DFT results

We ran r²SCAN+rVV10 on monoclinic Fr2SiTe4 (C2/m) and found that its 3p-projected electron count per Si site in the occupied bands is 2.5, its 5s-projected electron count per Te site in the occupied bands is 1.8, its DOS-weighted average of E − E_VBM over occupied Te 5s states is -10.36 eV, its 5p-projected electron count per Te site in the occupied bands is 4.5 and its DOS-weighted average of E − E_VBM over occupied Te 5p states is -1.71 eV.
When tetragonal Ca5MgIn4 (P4/mmm) is calculated with DFT-r2SCAN, the 5s-projected electron count per In site in the occupied bands is 1.6, the DOS-weighted average of E − E_F over occupied In 5s states is -5.28 eV, the 5p-projected electron count per In site in the occupied bands is 2.8 and the DOS-weighted average of E − E_F over occupied In 5p states is -1.54 eV.